{"compound": "Cu4Pt (10-11) surface", "space_group": "R-3m, rhombohedral", "system": "slab thickness = 6.7 Å", "method": "MEAM (force field)", "surface formation energy [J/m^2]": 1.43}
{"compound": "GeSiN2O (010) surface", "space_group": "Cc, monoclinic", "system": "slab thickness = 11.2 Å", "method": "revPBE", "remark": "doubtful: it includes the strain energy of another functional's geometry", "surface formation energy [J/m^2]": 1.63}